DFT results

L11 PtCu (R-3m) (at p = 9 GPa) was studied in TPSS, where its volume equals 13.1 A^3/atom.
Mg1 Se4 Zn3 (P-43m) was studied in r2SCAN-L, where its volume equals 23.6 A^3/atom.
Within PET-OMAD-S (machine-learned potential), BeMgCd2Te4 (P-42m) is found to have a volume of 30.6 A^3/atom.
Within hybrid DFT (HSE06), InAl5N6 (R3) is found to have a volume of 11.1 A^3/atom.
Within DFT-PBEsol, Pb3 S4 Sn1 (C2/m) (under biaxial strain of -1.5% in the (001) plane) is found to have a volume of 24.7 A^3/atom.
Ag1 Al3 Ti4 (I4/mmm) was studied in DFT (LDA), where its volume equals 15.4 A^3/atom.
C4 Ta1 V1 W2 (R-3m) was studied in r2SCAN+SOC, where its volume equals 10.2 A^3/atom.
Within DFT (LDA), Ti1 Zn2 Zr1 (Fm-3m) is found to have a volume of 15.7 A^3/atom.